Computed values

| formula | symmetry | system | functional | remark | substitution energy [eV] |
|---|---|---|---|---|---|
| dipotassium ditelluride (KTe) | P6̄2m | substitutional Sr on the K site (site 1 of 2), on 1 of 18 sublattice sites | HSE | doubtful | -1.50 |